| Formula | Case | Method | Remark | Activation free energy ΔG‡ from the isolated reactants to TS1 at 25 °C (H transfer with formation of the Si-F bond) [kJ mol⁻¹] |
|---|---|---|---|---|
| Si-Si bond cleavage by aqueous HF in the SiF<sub>3</sub>-Si(SiH<sub>3</sub>)<sub>2</sub>GeH<sub>3</sub> cluster model of SiGe | 3 added explicit waters, c(etchant) = 1 mol/L, along the associative path | ωB97M-V/SMD//B3LYP-D4 | this method missed its lab check; in ωB97M-V/SMD it lies below a neighboring minimum, so is no barrier from that side | 26.2 |